Computed values

Formula  Space group  Method  Result
trigonal C8HF7N2  P3_2, no. 145  r2SCAN+rVV10 shifted to the HSE06 gap  index of refraction at 589 nm for light polarized perpendicular to the c-axis 1.79; refractive index nc at 589 nm 1.60
Y2Mn4Zn3C3  C2/c  DFT-r2SCAN  yttrium 4d occupation number per atom 2.4; centre of gravity of the occupied Y 4d states with respect to the Fermi energy -2.81 eV; manganese 3d occupation number per atom 5.7; centre of gravity of the occupied Mn 3d states with respect to the Fermi energy -2.80 eV; zinc 3d occupation number per atom 10; centre of gravity of the occupied Zn 3d states with respect to the Fermi energy -7.33 eV
triclinic Ti6Bi7LaO24  P1, no. 1  r2SCAN shifted to the HSE06 gap  RI (long-wavelength limit) 2.34; electronic part of the relative permittivity (εel) 5.49; n(589 nm) 2.42; birefringence Δn at long wavelengths 0.050; birefringence at 589 nm 0.059; Abbe value 24
monoclinic TlNaN  C2/m, no. 12  DFT-r2SCAN  electric field gradient (EFG) Vzz at sodium nuclei -0.43 ×10²¹ V/m²; EFG asymmetry (Na) 0.14; magnitude of the Na quadrupole coupling constant 1.07 MHz; highest-frequency Na NQR line 0.536 MHz; electric field gradient (EFG) Vzz at thallium nuclei -16.7 ×10²¹ V/m²; EFG asymmetry (Tl) 0.05